{"formula": "antipolar o-HfO2 (Pbca) with 6.25% of cation sites occupied by La and 3.12% by W", "case": "zero pressure, one Hf29La2WO64 SQS", "xc": "r2SCAN meta-GGA", "remark": "not checked against measurements", "pseudocubic short-axis length [angstrom]": 5.048, "second-longest pseudocubic lattice parameter [angstrom]": 5.101, "longest pseudocubic lattice parameter [angstrom]": 5.255}
{"formula": "gas-phase ion-pair dissociation e⁻ + PbOCl2 → PbCl2⁺ + O⁻ + e⁻", "xc": "PBE0-D3(BJ)//ωB97X-D3(BJ)", "remark": "not checked against measurements", "0 K thermochemical limit for the reaction [eV]": 9.31}
{"formula": "2H-AlN", "case": "Sb substitutional on Al (Sb_Al)", "xc": "r²SCAN with HSE06 band edges", "highest thermodynamically stable charge state [e]": 2, "lowest stable charge state [e]": -2}
{"formula": "F-for-O substitution in amorphous In-Ga oxide with 1 In to every 5 Ga", "case": "O site originally coordinated by three Ga at 1.91, 2.06 and 2.07 Å and one In at 2.33 Å", "xc": "HSE06 hybrid DFT", "remark": "a learned potential made the glass; not checked against measurements; one site in one model", "ΔE_rxn of O vacancy filling (½F2 reference, charge 0 → +1, EF = EC, negative when favored) [eV]": -4.39, "ΔE_rxn of O vacancy filling (½F2 reference, charge +2 → +1, EF = EC, negative when favored) [eV]": -4.71}
{"formula": "aqueous cleavage of the Hf-O bond of Hf(OH)3-OAl(OH)2(H2O) (a cluster model of doped or mixed HfO2) by H2O2 (keeping its O-O bond)", "case": "with 3 extra explicit water molecules and 1 M etchant, route where the new group first attaches to the metal", "xc": "ωB97M-V/C-PCM//B3LYP-D4", "remark": "this method missed its lab check; includes the metal's uptake of water; the metal may hold too few waters; forms with a further bridge, which can be much lower, were left out", "free energy of the pre-reaction complex with respect to the isolated reactants at 25 °C [kJ/mol]": -109.2, "G_rel of the 1st TS (forming Hf–O bond, 25 °C, zero at separated reactants) [kJ/mol]": -45.4, "ΔG for forming the first intermediate, with the bond unbroken and a new non-water ligand on the metal, from the separate reactants at 25 °C [kJ/mol]": -91.6, "relative Gibbs energy of TS2 (hydrogen transfer, 25 °C, separated reactants as zero) [kJ/mol]": -88.8, "second-intermediate free energy referenced to the free reactants (bond not yet broken, entering group other than water bonded to the metal, 25 °C) [kJ/mol]": -116.1, "ΔG of TS3 vs. separated reactants (Hf-O bond forming, 3 H transfers, 25 °C) [kJ/mol]": -72.7}
{"formula": "a free-standing (001) film of 6 cation layers cut from polar orthorhombic (Pca21) Hf0.5Zr0.5O2", "case": "polar axis c, Hf and Zr in alternate planes, 1×2 cell, with 3 × (OH⁻ added on the positive face and H⁺ added on the negative face) per 53 Å² cell", "xc": "LDA on r²SCAN+rVV10 geometries", "remark": "not checked against measurements; includes the effect of the field from its faces' net charge; rough, as the bare film leaves this phase", "reaction energy relative to the bare film per pair of charges added to the surfaces, with uptake of H2O (negative if favorable) [eV]": -2.402}
{"formula": "gas-phase dissociative ionization e⁻ + AlMe2(CF3) → AlMe(CF3)⁺ (rearranged) + CH3 + 2 e⁻", "xc": "ωB97M-V//ωB97X-D3(BJ)", "remark": "not checked against measurements", "0 K thermochemical limit for the reaction [eV]": 9.38}
{"formula": "orthorhombic Pt1 Si1", "sg": "Pnma", "case": "Pt antisite on the Si site (Pt_Si)", "xc": "RPBE + dilute-defect thermodynamics", "remark": "not checked against measurements; the crystal distorts easily, so it may depend on the cell", "low-temperature effective formation energy at exact stoichiometry [eV]": 1.51}
{"formula": "low-density a-InGaZnO4 model with ρ = 4.75 g·cm⁻³", "case": "O atom (neighbours Ga at 1.81 Å (which has 4 O), Zn at 2.03 Å (4 O), In at 2.12 Å (4 O); 3.02 Å from the defect) at an O vacancy holding one H (charge +1; as H on metal; the missing O was bonded to 1 In and 2 Ga; nearest metals In at 2.0 Å, Ga at 2.7 Å, Ga at 2.9 Å, Zn at 3.2 Å and Zn at 3.3 Å)", "xc": "HSE06 on r²SCAN geometries", "remark": "such values missed their lab check; a learned potential made the glass; includes a lasting rearrangement of the glass", "nuclear quadrupole coupling constant C_Q of ¹⁷O [MHz]": 5.47, "quadrupolar asymmetry parameter ηQ": 0.32}
{"formula": "Al(N(CH3)2)2(acac)* → Al(N(CH3)2)(acac)* + N(CH3)2* on the Al/Ni-terminated NiAl(110) surface", "case": "acac: acetylacetonate", "xc": "harmonic transition-state theory on RPBE//rev-vdW-DF2", "200 °C forward rate constant, log10(k/s⁻¹)": 10.9, "300 °C forward rate constant, log10(k/s⁻¹)": 11.3, "400 °C forward rate constant, log10(k/s⁻¹)": 11.5, "log10 kb (s⁻¹ per site, unit coverages) at 300 °C": 9.4, "log10 of the probability of reaction per surface impingement from the gas at 300 °C": -9.3}
{"formula": "Pca2₁ ZrO2 with 6.25% Ge on the cation sites", "case": "Zr30Ge2O64 SQS supercell, one configuration, matched to the polar phase's (111) plane at +1% biaxial strain, own lowest-energy orientation", "xc": "DFT-LDA", "remark": "not checked against measurements", "pseudocubic short-axis length [angstrom]": 5.006, "second-longest pseudocubic lattice parameter [angstrom]": 5.025, "longest pseudocubic lattice parameter [angstrom]": 5.259}
{"formula": "the reaction Ni(iPr-amd)* → Ni(CH3CH(CH3)NC(CH3)NC(CH3)CH3)* + H* on Ni-terminated δ-Ni2Si(100) (axes b < a < c)", "case": "iPr-amd: N,N'-diisopropylacetamidinate", "xc": "optB88-vdW//rev-vdW-DF2", "remark": "this method puts whole depositions too far uphill", "energy change of the surface reaction, each species adsorbed on its own [eV]": 0.21}
{"formula": "amorphous oxide with a metal composition of In:Ga:Zn = 1:2:1", "case": "O atom (bonded to 1 In and 3 Zn; 3.40 Å from the defect) at interstitial H (charge +1; as a hydroxyl; nearest metals Ga at 2.5 Å, Ga at 2.5 Å, In at 2.6 Å, Ga at 2.9 Å and Ga at 3.3 Å)", "xc": "r2SCAN meta-GGA", "remark": "such values missed their lab check; a learned potential made the glass", "nuclear quadrupole coupling constant C_Q of ¹⁷O [MHz]": -2.53, "quadrupolar asymmetry parameter ηQ": 0.70}
{"formula": "pristine MgO(100)", "case": "surface O atom (bonded to C of the adsorbate; 3.5 Å above the adsorbate-free surface's top heavy atom) beside reacted CF2 (split into CO (with O from the slab, on Mg) and 2 × F (on Mg)), adsorption density 0.71 nm⁻²", "xc": "r²SCAN ΔSCF on r²SCAN+rVV10 geometries", "remark": "its lab check passed, but had no case like this; other products may be lower", "O 1s initial-state shift vs. the substrate line [eV]": 4.14}
{"formula": "[Ni(C2H4O7P2)(H2O)4]²⁻ in aqueous solution", "case": "octahedral, triplet, ligand bound by 2 phosphoryl O, protonated at alcohol O; ligand, in any protonation state: 1-hydroxyethane-1,1-diphosphonate", "xc": "B3LYP-D4/C-PCM with no outer waters", "bond length from Ni to the ligand's phosphoryl O [Å]": 2.040, "shortest Ni–Ow bond distance [angstrom]": 2.115, "largest Ni–Ow bond distance [angstrom]": 2.136}
{"formula": "cubic GaAs", "case": "P substitutional on Ga (P_Ga), charge +1, spin 1/2, about C3v symmetry, nucleus: As with 1 P at 2.42 Å and 3 Ga at 2.50 Å, 3.96 Å from the atom with the most spin", "xc": "r²SCAN on HSE06 geometries", "⁷⁵As nuclear quadrupole coupling constant [MHz]": 148, "N↑ − N↓ in the atom's Voronoi cell [electrons]": 0.084}
{"formula": "SiFI2 surface species on a NiSi2(111) slab with silicon termination", "xc": "rev-vdW-DF2", "q_Bader(ads) [e]": -0.21, "ΔΦ (after minus before adsorption) at one adsorbate per 1.15 nm² [eV]": 0.19, "highest harmonic vibrational frequency of the adsorbate [cm-1]": 821}
{"formula": "amorphous GaZnO_x (Ga/Zn = 2/1)", "case": "Ga atom (bonded to 4 O; 3.92 Å from the defect) at interstitial H (charge -1; as a hydroxyl; nearest metals Ga at 2.4 Å, Zn at 2.4 Å, Ga at 2.7 Å, Ga at 2.9 Å and Ga at 2.9 Å)", "xc": "LAK on r²SCAN geometries", "remark": "such values missed their lab check; a learned potential made the glass; metals trap two of the electrons, and in HSE06 such forms are almost never as stable as charge +1; includes a lasting rearrangement of the glass", "⁷¹Ga NMR quadrupolar coupling parameter C_Q [MHz]": -10.6}
{"formula": "amorphous GaZnO_x (Ga/Zn = 5/1)", "case": "O atom (bonded to 3 Ga at 1.81 to 1.93 Å), defect-free, melt-quenched sample 1", "xc": "HSE06 on r²SCAN geometries", "remark": "such values missed their lab check; a learned potential made the glass", "nuclear quadrupole coupling constant C_Q of ¹⁷O [MHz]": 6.02}
{"formula": "freestanding (100)-oriented HfO2 thin film 6 cation layers thick, cut from the ferroelectric orthorhombic Pca2_1 phase", "case": "[001] polar axis, added O coverage of 1 per 25 Å² on each face, bound as peroxide", "xc": "r²SCAN+rVV10", "remark": "not checked against measurements", "E_surf (mean of both faces, relative to the crystal and free O2 at 0 K) [J/m2]": 1.96, "ΔE vs. bulk m-phase (P21/c) and free O2 at 0 K [meV per cation]": 559.2, "ΔE_bulk of the parent phase relative to the m-phase (P21/c) [meV per cation]": 44.8, "energy of the peroxide-bearing film minus that of the bare film and the O2 consumed, per added O [eV]": -0.046, "size of the vacuum-level shift from one face to the other [eV]": 0.00, "ΔIP vs. bare film (bulk VBM reference, mean of both surfaces) [eV]": -0.22}
{"formula": "a-Si3N4 (NH2 areal density = 4.3 nm⁻², NH areal density = 4.3 nm⁻²)", "case": "etch step (*N)3Si(NH2) + HF(g) + H2O(g) → (*N)3SiF + H2O(g) + NH3(g) (HF replacing NH2, with H2O as the proton's relay), reacting Si initially has N nearest neighbors at 1.72, 1.75, 1.77 and 1.77 Å and loses its bond to the one at 1.72 Å, 1.16 nm² cell", "xc": "r²SCAN+rVV10", "remark": "this method missed its lab check on barriers; a barrierless path may exist; a higher saddle may lie on the way; its edge-sharing tetrahedra may be unusually reactive; one patch of a glass that a learned potential made; one site of one small amorphous model; the saddle covers only a later part of the step; the saddle covers only part of the step; the surface is metastable, as it has a lower form", "reverse barrier from the adsorbed products [eV]": 1.31}
{"formula": "F⁻ attack on a Si(OSiH3)(OH)2-OH cluster representing SiO2 with Si–O bond rupture in aqueous medium", "case": "associative attack at 1 molar etchant, with 3 more water molecules included explicitly", "xc": "ωB97M-V/SMD//B3LYP-D4", "remark": "this method missed its lab check", "gas-phase electronic contribution to ΔG‡ at 25 °C [kJ/mol]": -67.6, "continuum solvation component of the Gibbs free energy barrier at 25 °C [kJ/mol]": 67.1, "vibrational zero-point term in the activation Gibbs energy at T = 25 °C [kJ/mol]": 12.7, "thermal enthalpy correction to ΔG‡ (excluding ZPE) at 25 °C [kJ/mol]": -9.0, "entropy term (-TΔS) of the free energy barrier at 25 °C [kJ/mol]": 75.2}
{"formula": "alpha-TeO2", "case": "Ta substitutional on Te (Ta_Te), chemical potentials referenced to the elemental phases", "xc": "rev-vdW-DF2 with HSE06 band edges", "remark": "not checked against measurements", "formation energy with the Fermi level at midgap [eV]": -5.11, "most stable charge state with the Fermi level at midgap [e]": 1}
{"formula": "[Al(H2O)6]³⁺ + H3SiO4⁻ ⇌ [Al(H3SiO4)(H2O)5]²⁺ + H2O in water", "case": "ligand, in any protonation state: silicate", "xc": "r²SCAN-D4/SMD//B3LYP-D4 with no outer waters", "remark": "the same calculation in ωB97M-V/SMD missed its lab check; the method's mean absolute error on like measurements is 8.8 log units", "log10 of the stability constant at 25 °C": 20.2}
{"formula": "excess Ag atom in non-crystalline SiO2", "case": "mean over the most stable site of each cell", "xc": "r²SCAN+rVV10 on r²SCAN geometries", "remark": "not checked against measurements; a learned potential made the glass; an electronic state is unsure; inside a band", "trap level Et − Ev (2+/+) [eV]": -0.88}
{"formula": "a Si dangling bond (backed by two Si and one O) near the interface of SiO2 on Si(001) (model 3)", "case": "0.8 Å into the Si from interface 2", "xc": "r2SCAN meta-GGA", "remark": "one site in one model; shallow levels aren't counted", "charge state of lowest formation energy with EF at the silicon valence band edge [e]": 1, "stable charge state with the Fermi level at the conduction band minimum of Si [e]": 0.00}
{"formula": "reaction Ir(cod)Cp(g) + 1/4 CH3OH(g) → Ir(s) + cod(g) + CpH(g) + 1/4 CO(g)", "case": "cod: 1,5-cyclooctadiene", "xc": "ωB97M(2) with measured sublimation enthalpies", "remark": "the same calculation in ωB97M-V missed its lab check", "ΔH_298K for the reaction [eV]": 1.27}
{"formula": "the aqueous equilibrium [TiO(OH)4]²⁻ + Cl⁻ + H⁺ ⇌ [TiO2Cl(OH)]²⁻ + 2 H2O", "xc": "ωB97M-V/C-PCM//B3LYP-D4 with no outer waters and a literature proton hydration energy", "remark": "not checked against measurements, and ωB97M-V/SMD's mean absolute error on binding constants is 8.1 log units", "log K value for the reaction at 25 °C": 5.4}
{"formula": "gaseous SiF3(O2CH)", "case": "name: trifluoro(formato)silane", "xc": "B2GP-PLYP-D3(BJ)//ωB97X-D3(BJ)", "remark": "not checked against measurements", "vertical ionization energy [eV]": 12.08, "first adiabatic ionization energy [eV]": 11.36, "adiabatic electron affinity (AEA) [eV]": 0.36, "VDE (anion) [eV]": 2.59}
{"formula": "the reaction RuO2* → RuO* + O* on Al-terminated RuAl(100) precovered with 20.5 O per nm²", "case": "1.07 nm² cell", "xc": "optB88-vdW//rev-vdW-DF2", "remark": "the same calculation in rev-vdW-DF2 missed its lab check on clean surfaces' barriers; the layer has a lower arrangement that the search missed; the surface itself rearranges; the layer rearranges into a higher form than its reference, and a lower one may exist; may include a further rebuilding of the surface; no saddle, and the path may rise further", "apparent barrier along the proposed path, referenced to the gas-phase reactant [eV]": 0.21}
{"formula": "monoclinic (P21/c) HfO2 with Y on 6.25% of the cation sites, Ce on 3.12% of the cation sites and compensating vacancies on 1.56% of the O sites", "case": "stress-free, one quasi-random Hf29Y2CeO63 cell", "xc": "HSE06 on r²SCAN+rVV10 geometries", "remark": "not checked against measurements", "highest occupied state relative to that of the ferroelectric Pca2_1 phase (anion alignment) [eV]": 0.04, "conduction band minimum relative to that of the polar Pca21 phase (aligned at the anions) [eV]": 0.07}
{"formula": "SiOCH model surface of methylated a-SiO2 (2.8 Si-CH3/nm², 1.4 OH/nm²)", "case": "reaction O-H* + MoCl5 → O-MoCl4* + HCl, 1.45 nm² periodic slab, gas held at 10 Pa", "xc": "transition-state theory on optB88-vdW//r²SCAN+rVV10", "remark": "not checked against measurements; one patch of a glass that a learned potential made; the slab may have a lower form", "Arrhenius activation energy of the gaseous product's desorption step, 250 °C [eV]": 0.28, "log10 of the desorption rate constant of the gaseous product in s⁻¹ at 250 °C": 11.3}